Relaxed structures from a DFT study of these cases:
- an O vacancy with added NH near the interface of amorphous HfO2 on amorphous In2O3
- an O vacancy near the interface of amorphous HfO2 on amorphous In2O3

They can include metastable forms and reference structures, such as a clean host or a free molecule. Learned potentials proposed many of the starting structures, and made any amorphous part.

A periodic cell (HHf40In52NO157, charge +6), relaxed in HSE06:
251
Lattice="11 0 0 0 11 0 0 0 26.2338" pbc="T T T"
O 10.875 9.522 0.021
Hf 5.313 5.513 0.119
O 9.501 7.244 0.342
Hf 7.729 8.231 0.281
O 5.771 9.535 0.285
O 10.906 4.572 0.423
O 1.062 0.881 0.537
In 9.78 0.235 0.627
O 3.713 6.547 0.56
O 7.686 0.893 0.741
In 1.651 5.738 0.754
O 2.68 3.727 0.939
O 2.722 9.755 1.123
In 0.742 2.896 1.333
In 5.69 0.41 1.395
In 4.243 8.383 1.358
O 3.77 1.355 1.584
O 8.653 9.47 1.728
O 9.914 1.969 1.865
In 7.948 2.811 1.944
O 5.532 4.728 1.924
O 6.572 7.549 1.87
In 10.652 8.453 1.943
O 1.357 7.316 2.175
In 2.108 0.229 2.437
O 6.095 2.112 2.63
In 4.209 3.162 2.643
O 0.994 4.805 2.86
O 8.283 4.645 3.024
O 0.199 10.275 3.127
In 6.593 5.944 3.223
O 1.337 2.011 3.267
O 4.138 7.644 3.339
In 7.347 9.123 3.333
O 5.573 10.283 3.302
In 10.157 5.413 3.526
O 9.852 7.489 3.689
In 2.36 6.525 3.784
In 10.31 1.451 3.897
O 8.277 1.937 4.026
O 3.473 4.572 4.106
In 6.356 1.006 4.542
O 2.653 10.679 4.545
O 4.342 2.086 4.641
In 1.593 3.641 4.593
O 7.028 7.495 4.587
In 4.14 9.189 4.729
O 10.437 3.478 4.814
O 7.821 10.348 4.979
O 6.361 4.972 5.133
In 0.787 9.673 5.06
In 8.207 3.689 5.186
O 2.185 8.117 5.294
O 1.313 5.622 5.541
O 9.174 5.54 5.598
In 8.963 7.582 5.606
O 10.695 0.528 5.726
In 4.765 3.798 5.766
In 3.24 0.983 6.133
O 6.762 2.495 6.165
O 5.156 10.947 6.276
In 5.992 6.635 6.388
O 1.869 2.65 6.463
O 4.603 8.19 6.527
O 10.346 8.943 6.489
In 8.979 10.611 6.634
In 10.765 4.912 6.809
In 2.591 6.79 6.949
O 4.283 5.46 7.045
O 7.531 7.892 7.128
In 0.364 1.599 7.513
O 4.28 2.5 7.485
O 9.914 3.156 7.634
O 1.921 10.989 7.645
In 6.058 1.433 7.773
In 5.738 9.473 7.766
O 1.53 5.059 8.15
O 7.458 10.84 8.11
O 9.963 6.304 8.238
O 10.172 0.121 8.431
In 2.824 3.566 8.438
O 1.627 7.721 8.538
In 0.369 9.329 8.542
O 7.444 5.161 8.681
In 8.19 7.186 8.974
O 4.719 0.029 9.118
O 5.98 7.983 9.182
In 8.893 3.745 9.313
O 1.478 2.179 9.448
In 2.671 0.366 9.633
O 6.632 2.409 9.563
In 0.544 6.152 9.579
O 9.504 8.837 9.666
In 6.027 4.407 9.86
In 8.742 10.975 9.971
O 4.081 4.104 10.065
O 1.423 9.936 10.435
O 10.286 4.663 10.526
O 9.274 2.034 10.672
In 5.506 1.108 10.797
In 6.117 8.66 11.042
O 6.883 10.561 11.028
In 0.318 2.791 11.165
O 3.199 6.926 11.196
O 7.778 7.348 11.197
N 4.384 7.107 11.387
O 0.44 7.194 11.389
O 3.562 1.186 11.452
O 7.312 4.422 11.567
O 1.556 4.531 11.564
In 9.636 8.305 11.735
O 5.014 6.118 11.829
In 3.472 4.492 11.98
In 1.821 8.685 11.976
O 9.171 10.334 12.031
In 8.328 2.84 12.494
O 6.559 1.551 12.606
In 10.981 5.498 12.669
O 0.864 1.423 12.813
In 7.563 6.029 12.838
O 10.232 3.618 13.012
O 5.935 8.899 13.089
H 6.004 2.129 13.156
O 4.467 3.321 13.323
O 9.399 6.864 13.327
In 7.333 10.476 13.295
In 2.94 1.755 13.36
O 0.282 8.944 13.437
O 3.201 8.787 13.485
In 10.42 10.829 13.599
O 9.198 1.536 14.012
O 1.725 3.557 14.185
O 7.199 3.616 14.344
O 3.847 6.011 14.534
O 6.34 6.235 14.474
Hf 0.097 2.493 14.649
O 0.595 6.125 14.57
Hf 4.817 7.936 14.581
O 8.858 9.466 14.595
O 3.71 0.447 14.777
Hf 5.319 4.33 14.981
Hf 10.421 7.864 15.144
In 2.266 9.872 15.077
O 0.664 0.331 15.231
O 6.932 0.437 15.151
Hf 2.197 5.172 15.348
Hf 8.017 2.23 15.697
O 9.714 3.566 15.716
O 6.424 8.503 15.697
O 1.256 8.247 15.896
O 3.592 3.682 15.95
O 9.101 6.441 16.155
O 3.747 8.647 16.234
Hf 5.03 0.799 16.306
O 5.942 2.609 16.352
Hf 8.086 10.034 16.488
O 9.231 0.782 16.564
O 0.911 2.384 16.603
Hf 7.161 6.857 16.562
O 5.728 5.349 16.763
O 9.973 9.153 16.824
Hf 9.391 4.706 17.331
O 1.766 5.063 17.251
O 6.182 10.629 17.412
Hf 0.173 0.697 17.455
O 3.627 1.093 17.63
O 8.064 3.205 17.562
Hf 2.568 3.084 17.699
Hf 2.268 8.283 17.736
O 7.757 8.326 17.811
O 1.545 10.198 17.872
Hf 6.292 3.994 18.13
O 0.471 7.367 18.239
O 7.678 5.612 18.288
O 4.431 3.383 18.564
O 8.437 10.366 18.746
O 10.639 4.409 18.772
Hf 9.838 8.578 18.844
O 1.521 1.615 18.942
O 10.118 1.489 19.035
O 2.947 6.616 19.182
Hf 6.516 9.66 19.152
O 3.231 9.086 19.381
Hf 2.953 0.124 19.474
Hf 1.104 5.795 19.462
O 5.785 7.829 19.46
O 2.151 3.913 19.599
O 5.013 10.819 19.872
O 9.018 7.193 19.961
O 6.097 4.489 20.12
Hf 0.233 2.869 20.162
O 10.475 9.844 20.233
Hf 7.116 6.418 20.346
Hf 8.93 0.56 20.414
Hf 4.1 3.561 20.542
O 7.204 1.78 20.576
Hf 3.975 7.566 20.601
O 3.607 1.646 20.84
O 0.508 7.346 20.769
O 7.199 10.195 21.036
O 0.268 4.843 21.188
O 1.891 10.701 21.234
O 9.58 2.428 21.319
O 8.431 5.098 21.295
Hf 5.667 0.736 21.589
O 5.454 6.653 21.627
Hf 7.464 3.453 21.844
O 3.239 4.796 21.838
Hf 0.816 9.059 21.797
Hf 9.864 6.501 21.924
O 1.079 2.417 21.975
O 7.792 7.549 22.044
O 5.379 2.817 22.127
O 2.755 7.964 22.118
O 9.323 0.075 22.346
O 9.989 8.49 22.686
O 4.251 10.863 22.706
Hf 2.483 1.031 22.816
Hf 8.039 9.534 22.912
Hf 1.304 4.397 23.018
O 6.478 4.761 23.193
Hf 10.222 1.712 23.289
O 0.501 6.351 23.3
O 6.765 0.289 23.462
O 8.227 2.724 23.494
Hf 4.428 4.406 23.533
Hf 6.602 6.755 23.538
O 2.97 2.841 23.718
O 6.177 8.789 23.691
O 0.816 0.532 23.818
O 1.142 8.96 23.875
O 10.763 3.586 24.001
O 9.031 6.265 23.961
Hf 2.617 7.292 24.129
O 4.673 6.36 24.212
O 2.558 5.222 24.366
Hf 5.019 10.279 24.543
O 3.144 0.459 24.831
Hf 10.442 7.847 24.756
O 8.573 9.025 24.822
O 9.33 1.045 24.997
O 3.501 8.925 24.974
Hf 7.416 1.745 25.089
In 9.393 4.658 25.271
O 4.943 3.816 25.41
Hf 1.743 10.164 25.547
O 5.479 1.109 25.551
O 6.852 6.588 25.619
O 1.226 7.269 25.639
In 3.518 2.256 25.843
O 7.873 3.518 26.129

A periodic cell (HHf40In52NO157, charge +5, net moment 1 μB), relaxed in HSE06:
251
Lattice="11 0 0 0 11 0 0 0 26.2338" pbc="T T T"
O 10.852 9.507 0.019
Hf 5.557 5.498 0.321
O 9.506 7.188 0.317
Hf 7.704 8.135 0.251
O 5.758 9.463 0.304
O 10.961 4.555 0.421
O 3.85 6.435 0.495
In 9.8 0.237 0.643
O 1.023 0.854 0.574
In 1.771 5.668 0.561
O 7.702 0.872 0.75
O 2.686 3.671 0.985
O 2.7 9.711 1.108
In 4.171 8.295 1.317
In 5.691 0.342 1.403
In 0.737 2.893 1.403
O 3.758 1.286 1.598
O 6.502 7.115 1.594
O 8.622 9.36 1.7
O 9.894 1.97 1.916
In 10.728 8.338 1.887
In 7.917 2.813 2.004
O 5.546 4.602 2.089
O 1.488 7.21 2.059
In 2.089 0.174 2.45
O 6.084 2.02 2.642
In 4.18 3.076 2.685
O 0.96 4.729 2.92
O 8.215 4.642 3.125
O 0.204 10.167 3.084
O 1.328 1.952 3.313
O 4.22 7.533 3.313
O 5.608 10.218 3.298
In 6.448 5.981 3.377
In 7.467 9.249 3.367
In 10.128 5.362 3.563
O 10.054 7.454 3.734
In 2.353 6.431 3.751
In 10.284 1.454 3.952
O 8.25 1.942 4.06
O 3.462 4.521 4.16
O 7.164 7.58 4.45
O 2.667 10.566 4.534
In 6.321 0.981 4.556
O 4.315 2.028 4.648
In 1.566 3.597 4.644
In 4.192 9.06 4.754
O 10.409 3.441 4.886
In 0.78 9.56 5.012
O 7.847 10.424 5.018
In 8.165 3.69 5.226
O 6.306 5.06 5.315
O 2.227 8.024 5.252
O 9.156 5.517 5.63
O 1.292 5.571 5.58
In 8.956 7.549 5.589
O 10.73 0.475 5.723
In 4.741 3.744 5.793
In 3.203 0.888 6.128
O 6.689 2.498 6.156
O 5.12 10.812 6.21
O 1.851 2.579 6.472
O 10.356 8.893 6.479
O 4.631 7.994 6.562
In 9.027 10.577 6.664
In 10.72 4.86 6.855
In 6.001 6.415 6.909
In 2.568 6.717 6.948
O 7.536 7.905 7.118
O 4.169 5.267 7.26
In 0.346 1.589 7.545
O 4.241 2.382 7.451
O 9.797 3.11 7.655
In 5.773 9.431 7.699
O 1.918 10.921 7.672
In 6.054 1.422 7.79
O 7.462 10.845 8.087
O 1.448 4.949 8.177
O 9.906 6.261 8.274
O 10.186 0.091 8.441
In 2.863 3.552 8.432
O 1.597 7.636 8.525
O 7.204 5.299 8.574
In 0.429 9.313 8.563
In 8.217 7.249 9.001
O 4.754 0.064 9.082
O 5.978 7.986 9.151
In 8.734 3.698 9.333
O 1.477 2.132 9.437
O 6.679 2.518 9.514
In 2.694 0.34 9.648
In 0.512 6.078 9.6
O 9.538 8.852 9.68
In 5.941 4.525 9.952
In 8.733 10.953 9.972
O 4.073 3.84 10.137
O 1.49 9.858 10.44
O 10.214 4.586 10.472
O 9.264 1.973 10.682
In 5.524 1.167 10.762
In 6.035 8.657 11.045
O 6.854 10.563 10.993
In 0.297 2.794 11.114
O 7.764 7.401 11.18
O 7.459 4.425 11.445
O 3.264 6.849 11.435
O 0.407 7.154 11.378
O 3.601 1.074 11.468
O 1.505 4.539 11.525
N 4.53 7.093 11.616
O 5.207 5.938 11.732
In 9.644 8.31 11.758
In 3.436 4.63 11.947
In 1.891 8.555 11.964
O 9.148 10.342 12.036
In 8.353 2.84 12.477
O 6.561 1.593 12.574
In 10.957 5.498 12.689
O 0.877 1.453 12.79
In 7.51 6.032 12.777
O 10.237 3.617 13.005
H 6.014 2.172 13.132
O 5.96 8.977 13.108
In 2.96 1.808 13.299
O 4.425 3.392 13.295
O 9.361 6.851 13.319
In 7.343 10.517 13.277
O 0.26 8.934 13.373
O 3.207 8.888 13.503
In 10.461 10.852 13.538
O 9.202 1.542 14.004
O 1.708 3.606 14.18
O 7.185 3.655 14.293
O 3.839 6.057 14.538
O 6.345 6.281 14.459
Hf 4.812 7.99 14.535
Hf 0.105 2.508 14.638
O 0.595 6.179 14.566
O 8.873 9.482 14.603
O 3.707 0.54 14.775
Hf 5.3 4.387 14.942
O 6.934 0.483 15.135
Hf 10.41 7.917 15.128
In 2.28 9.957 15.056
O 0.647 0.37 15.207
Hf 2.19 5.207 15.337
Hf 8.014 2.276 15.668
O 9.717 3.602 15.694
O 6.394 8.548 15.705
O 1.24 8.337 15.855
O 3.591 3.735 15.951
O 9.1 6.491 16.148
O 3.734 8.708 16.216
Hf 5.036 0.848 16.291
O 5.94 2.658 16.327
Hf 7.149 6.908 16.536
Hf 8.098 10.083 16.476
O 9.217 0.842 16.564
O 0.913 2.409 16.598
O 5.726 5.39 16.742
O 9.996 9.244 16.834
O 1.747 5.093 17.244
Hf 9.391 4.75 17.305
O 6.197 10.691 17.41
Hf 0.151 0.737 17.453
O 8.058 3.254 17.533
O 3.639 1.14 17.63
Hf 2.569 3.131 17.699
Hf 2.252 8.351 17.682
O 7.79 8.378 17.782
O 1.527 10.258 17.868
Hf 6.282 4.033 18.103
O 0.457 7.396 18.176
O 7.671 5.653 18.271
O 4.427 3.427 18.574
O 10.629 4.443 18.756
Hf 9.85 8.618 18.832
O 8.446 10.415 18.754
O 1.523 1.672 18.944
O 10.117 1.536 19.046
O 2.933 6.685 19.13
Hf 6.532 9.715 19.14
O 3.258 9.164 19.297
Hf 1.097 5.838 19.417
O 5.809 7.879 19.391
Hf 2.962 0.189 19.462
O 2.16 3.975 19.601
O 5.024 10.854 19.894
O 9.011 7.237 19.95
O 6.12 4.496 20.109
Hf 0.236 2.917 20.166
O 10.476 9.896 20.226
Hf 7.129 6.439 20.3
Hf 8.942 0.593 20.432
Hf 3.974 7.659 20.507
O 7.219 1.813 20.613
Hf 4.118 3.609 20.567
O 0.485 7.401 20.694
O 3.619 1.695 20.839
O 7.212 10.227 21.044
O 0.262 4.88 21.172
O 1.897 10.749 21.223
O 9.6 2.453 21.343
O 8.435 5.126 21.278
O 5.423 6.68 21.493
Hf 5.682 0.77 21.609
Hf 0.811 9.1 21.759
Hf 7.454 3.5 21.866
O 3.22 4.778 21.903
Hf 9.886 6.517 21.899
O 1.105 2.462 21.976
O 7.771 7.555 22.045
O 2.749 8.055 22.021
O 5.383 2.837 22.151
O 9.329 0.099 22.369
O 9.984 8.504 22.657
O 4.251 10.918 22.729
Hf 2.482 1.065 22.826
Hf 8.044 9.548 22.909
Hf 1.324 4.423 23.015
O 6.426 4.819 23.155
O 0.666 6.433 23.18
Hf 10.224 1.753 23.306
Hf 6.413 6.837 23.419
O 6.778 0.334 23.492
O 8.218 2.786 23.533
Hf 4.414 4.422 23.62
O 6.134 8.867 23.626
O 0.817 0.584 23.831
O 2.989 2.847 23.77
O 1.122 9.02 23.835
O 9.261 6.245 23.942
O 10.775 3.623 23.995
O 4.515 6.457 23.968
Hf 2.571 7.309 24.02
O 2.501 5.215 24.477
Hf 4.99 10.298 24.555
Hf 10.444 7.862 24.725
O 8.549 8.988 24.809
O 3.133 0.471 24.863
O 3.471 8.935 24.934
O 9.339 1.091 25.022
Hf 7.421 1.761 25.113
In 9.415 4.677 25.307
O 6.871 6.569 25.401
O 4.986 3.882 25.485
Hf 1.73 10.157 25.538
O 5.481 1.111 25.587
O 1.233 7.314 25.604
In 3.556 2.264 25.874
O 7.852 3.573 26.191

A periodic cell (Hf40In52O158), relaxed in r2SCAN:
250
Lattice="11 0 0 0 11 0 0 0 26.2338" pbc="T T T"
O 10.883 9.516 0.011
O 9.511 7.16 0.237
Hf 7.7 8.191 0.214
O 5.866 9.512 0.201
Hf 5.504 5.572 0.29
O 10.982 4.611 0.425
O 1.07 0.857 0.55
O 3.836 6.561 0.516
In 9.835 0.263 0.621
O 7.738 0.889 0.721
In 1.777 5.752 0.669
O 2.715 3.728 0.977
O 2.81 9.707 1.116
In 5.732 0.378 1.364
In 0.768 2.932 1.393
In 4.361 8.361 1.494
O 3.78 1.31 1.569
O 6.447 7.26 1.632
O 8.656 9.342 1.668
O 9.908 2.018 1.861
In 10.701 8.372 1.919
In 7.932 2.897 2.016
O 5.535 4.651 2.04
O 1.492 7.32 2.127
In 2.134 0.178 2.454
O 6.1 2.05 2.613
In 4.187 3.098 2.692
O 1.028 4.803 2.893
O 8.237 4.781 2.929
O 5.558 10.104 3.113
O 0.175 10.239 3.055
O 1.369 1.98 3.266
In 7.438 9.16 3.323
In 6.46 5.941 3.413
O 4.249 7.457 3.424
In 10.125 5.341 3.568
O 10.011 7.465 3.734
In 2.34 6.458 3.827
In 10.282 1.426 3.883
O 8.249 2.02 4.054
O 3.502 4.506 4.192
In 6.329 0.962 4.529
O 7.12 7.557 4.514
O 2.663 10.541 4.464
O 4.335 1.973 4.619
O 10.434 3.438 4.735
In 1.578 3.605 4.651
In 4.197 9.018 4.855
O 7.863 10.45 4.88
In 0.779 9.587 5.027
O 6.388 4.958 5.34
O 2.219 8.046 5.332
In 8.289 3.561 5.502
O 9.195 5.485 5.64
O 1.31 5.571 5.603
In 8.95 7.521 5.629
O 10.696 0.473 5.676
In 4.772 3.676 5.828
In 3.188 0.836 6.099
O 5.086 10.643 6.111
O 6.668 2.378 6.196
O 1.829 2.543 6.44
O 10.351 8.886 6.473
O 4.6 7.855 6.64
In 8.981 10.552 6.615
In 10.749 4.913 6.952
In 6.04 6.318 6.973
In 2.63 6.685 7.045
O 7.548 7.878 7.177
O 4.217 5.138 7.34
O 9.614 3.084 7.4
In 0.312 1.556 7.508
O 4.195 2.268 7.453
O 1.871 10.831 7.565
In 6.001 1.3 7.826
In 5.736 9.308 7.797
O 7.429 10.746 8.022
O 1.505 4.938 8.178
O 10.091 6.471 8.231
O 10.154 0.052 8.397
In 2.882 3.49 8.503
O 7.255 5.19 8.531
In 0.36 9.187 8.541
O 1.707 7.618 8.665
In 8.288 7.124 9.033
O 4.73 10.904 9.001
In 8.586 3.47 9.25
O 5.916 7.699 9.17
O 1.427 2.078 9.375
In 2.661 0.247 9.536
O 6.588 2.471 9.5
In 0.598 5.998 9.715
O 9.532 8.811 9.731
In 5.857 4.568 9.936
In 8.721 10.855 9.956
O 10.202 4.414 10.072
O 3.992 3.866 10.241
O 1.361 9.883 10.437
O 9.222 1.861 10.654
In 5.582 1.031 10.818
O 6.832 10.348 10.753
In 6.124 8.454 11.032
In 0.217 2.848 11.052
O 7.863 7.225 11.2
O 3.592 0.957 11.295
O 7.416 4.324 11.391
O 3.214 6.814 11.403
O 1.419 4.616 11.457
O 0.383 7.094 11.484
O 5.305 5.863 11.755
In 9.636 8.28 11.834
O 4.533 7.085 11.899
In 1.86 8.546 11.912
In 3.348 4.656 12.111
O 9.043 10.313 12.097
In 8.184 2.672 12.44
O 6.597 1.316 12.6
O 0.83 1.643 12.751
In 7.662 5.817 12.832
O 10.05 3.731 12.911
In 0.116 5.518 12.999
O 5.953 8.858 13.063
In 3.112 1.507 13.211
O 4.326 3.213 13.276
O 0.174 9.051 13.316
In 7.261 10.46 13.329
In 10.482 0.028 13.386
O 9.409 6.838 13.443
O 3.16 8.836 13.488
O 9.163 1.595 14.048
O 3.837 5.732 14.069
O 1.424 4.107 14.223
O 7.189 3.668 14.266
Hf 4.671 7.708 14.33
O 6.353 6.222 14.395
Hf 0.079 2.698 14.593
O 8.737 9.402 14.742
In 2.313 10.394 14.714
Hf 5.248 4.23 14.832
O 0.682 6.512 14.817
O 6.881 0.401 15.25
O 0.466 0.599 15.192
Hf 10.407 8.095 15.185
Hf 2.328 5.536 15.534
Hf 7.931 2.288 15.651
O 9.656 3.679 15.699
O 5.878 8.407 15.713
O 1.178 8.97 15.716
O 3.499 3.817 15.941
O 3.325 7.277 16.063
O 9.062 6.575 16.194
O 5.855 2.622 16.273
O 3.72 10.052 16.26
Hf 5.013 0.595 16.42
Hf 7.018 6.95 16.414
O 0.919 2.546 16.584
O 5.679 5.364 16.627
Hf 8.164 10.154 16.58
O 9.165 0.914 16.658
O 9.986 9.217 16.973
Hf 9.328 4.84 17.292
Hf 2.382 8.628 17.285
Hf 0.137 0.875 17.407
O 1.802 5.134 17.422
O 8.006 3.302 17.511
O 7.508 8.486 17.626
O 6.334 10.908 17.633
O 3.681 1.273 17.719
Hf 2.564 3.169 17.695
Hf 6.225 4.079 18.022
O 1.391 10.397 18.019
O 0.8 7.526 18.089
O 7.57 5.726 18.234
O 4.388 3.575 18.561
O 10.602 4.556 18.749
O 8.578 10.31 18.853
O 10.076 1.633 19.04
O 1.488 1.728 18.954
Hf 10.214 8.693 18.973
O 3.211 9.067 19.156
Hf 6.616 9.676 19.188
Hf 2.913 0.173 19.413
Hf 1.256 5.892 19.351
O 5.826 7.879 19.427
O 3.191 6.3 19.626
O 2.12 3.943 19.66
O 9.04 7.349 19.831
O 4.97 10.713 19.947
Hf 0.222 3.015 20.129
O 6.15 4.521 20.098
Hf 7.148 6.461 20.239
Hf 8.969 0.635 20.434
O 10.574 10.051 20.387
Hf 4.101 3.718 20.54
Hf 4.034 7.733 20.548
O 7.219 1.83 20.58
O 0.475 7.576 20.575
O 3.681 1.746 20.768
O 7.224 10.275 21.064
O 0.294 5.013 21.157
O 8.47 5.19 21.245
O 1.995 10.774 21.235
O 9.585 2.556 21.337
Hf 5.643 0.815 21.546
O 5.488 6.703 21.544
Hf 7.479 3.532 21.807
Hf 9.902 6.609 21.839
Hf 0.895 9.167 21.826
O 1.098 2.54 21.974
O 3.211 4.769 21.979
O 7.83 7.63 21.981
O 5.391 2.892 22.138
O 2.782 8.094 22.082
O 9.299 0.204 22.394
O 10.024 8.592 22.662
O 4.267 10.982 22.733
Hf 2.493 1.129 22.828
Hf 8.061 9.617 22.903
Hf 1.321 4.514 23.007
O 6.492 4.826 23.165
O 0.65 6.534 23.175
Hf 10.24 1.851 23.286
Hf 6.537 6.836 23.401
O 6.79 0.351 23.499
O 8.209 2.797 23.486
Hf 4.463 4.442 23.605
O 6.172 8.866 23.612
O 0.815 0.626 23.761
O 3.019 2.868 23.808
O 9.199 6.329 23.865
O 1.175 9.068 23.878
O 10.754 3.731 23.993
O 4.615 6.462 24.036
Hf 2.648 7.339 24.067
O 2.517 5.267 24.472
Hf 5.044 10.337 24.535
Hf 10.477 7.913 24.706
O 8.583 9.059 24.809
O 3.139 0.478 24.86
O 3.543 8.961 24.913
O 9.387 1.168 25.014
Hf 7.454 1.813 25.098
In 9.4 4.834 25.357
O 6.923 6.57 25.431
O 4.992 3.929 25.49
O 5.498 1.175 25.56
O 1.264 7.353 25.616
Hf 1.808 10.139 25.596
In 3.565 2.292 25.872
O 7.87 3.607 26.152
